Q: What does r2SCAN+rVV10 give for tin molybdenum sulfide (SnMoS₄) (R3m, rhombohedral)?
A: The calculated E_g^dir is 1.197 eV.

Task: estimate the SOGGA result for tetragonal YC2 (I4/mmm) (-2% biaxial strain in the (001) plane).
Answer: lowest zone-center optical phonon frequency (negative if imaginary) 383.6 cm⁻¹

Q: What does DFT-r2SCAN give for Al₂NP (P3m1, trigonal) (5 GPa) (remark: without LO-TO splitting)?
A: The ω_max(Γ) is 691 cm⁻¹.

Q: What does DFT (LDA) give for InGa2SbAs2 (Cm)?
A: The formation energy is -0.21 eV/atom.

Q: What does DFT-PBEsol give for Ir4CuAl3 (P4/mmm)?
A: The elastic tensor component C33 is 380.3 GPa, the elastic tensor component C44 is 143.9 GPa, the Poisson's ratio (Hill) is 0.287, the aggregate compressional wave velocity V_P is 5.375 km/s, the isotropic aggregate V_S is 2.937 km/s and the Debye temperature from elastic wave velocities is 412.6 K.

In experiments on unstrained CdSe (P63mc), a = 6.05 Å and the density is 5.74 g/cm³ (300 K).
Q: What does DFT-r2SCAN give for wurtzite CdSe (-0.8% isotropic strain within the (11-20) plane)?
A: The cell parameter a is 4.327 Å, the lattice constant c is 7.028 Å, the mass density is 5.530 g cm⁻³, the average nearest-neighbour interatomic distance is 2.650 Å, the smallest first-neighbour distance of cadmium is 2.650 Å and the maximum first-shell bond length around cadmium is 2.655 Å.

Task: estimate the optB88-vdW result for zinc germanide (ZnGe) (Cm, monoclinic) (remark: doubtful).
Answer: ⟨v_F⟩ 6.387 10⁵ m/s

Task: estimate the DFT-HSE06 result for intermetallic HfRhNiCu (Pmmm, orthorhombic) (+1.6% isotropic strain within the (001) plane) (remark: doubtful).
Answer: strain energy 6.154 meV per atom

Task: estimate the DFT-PBEsol result for intermetallic ScCu₂Ga₄ (R-3m, rhombohedral).
Answer: cell volume per atom 15.5 A^3/atom

Q: What does DFT (LDA) give for Rh (P6₃/mmc, hexagonal)?
A: The N(E) within ~0.2 eV of E_F is 1.375 states/eV per atom and the energy relative to fcc is 21.49 meV per atom.

Task: estimate the DFT-r2SCAN result for intermetallic YPt₅Al₂ (I4/mmm, tetragonal).
Answer: elastic tensor component C33 259.0 GPa, elastic tensor component C44 86.46 GPa, Poisson's ratio (Hill) 0.328, aggregate compressional wave velocity V_P 4.427 km/s, isotropic aggregate V_S 2.239 km/s and Debye temperature from elastic wave velocities 297.8 K

Q: What does r2SCAN-L give for Zr₄N₂SbS (P-6m2, hexagonal)?
A: The N(E) within ~0.2 eV of E_F is 0.352 states/eV per atom.

Q: What does DFT-r2SCAN give for PbCs₂GeBr₆ (R-3, rhombohedral) (3 GPa) (remark: doubtful)?
A: The average ε_∞ is 5.712 and the directionally averaged long-wavelength refractive index is 2.390.

Task: estimate the HSE12 result for ZnAg₂SiS₂Se₂ (Fmm2, orthorhombic).
Answer: calculated band gap E_g 1.90 eV

Task: estimate the DFT-r2SCAN result for Mg2CdHgSe4 (Pm) (on the lattice of Mg2CdHgTe4).
Answer: calculated E_g^dir 0.971 eV

Q: What does evGW@r2SCAN give for Zn₂MgPBr₃ (Pm, monoclinic) (cell parameters taken from CdZn₂PBr₃)?
A: The calculated band gap E_g is 4.02 eV.